DFT results

amorphous InGaZnO4 of low density (4.75 g/cm³), Zn atom (bonded to 4 O; 2.61 Å from the defect) at interstitial H (charge -1; as a hydroxyl; nearest metals Zn at 2.6 Å, Zn at 2.6 Å, In at 2.7 Å, Ga at 2.8 Å and Ga at 3.1 Å); r2SCAN (remark: not checked against measurements; a learned potential made the glass; metals trap two of the electrons, and in HSE06 such forms are almost never as stable as charge +1; without the cell's charged background, about 0.2 eV higher per unit of positive charge; with the core hole its sign may differ); initial-state chemical shift of the Zn 1s binding energy from its mean in the defect-free film -0.16 eV; ΔEB(Zn 1s, initial state) with respect to the same site in the defect-free cell -0.27 eV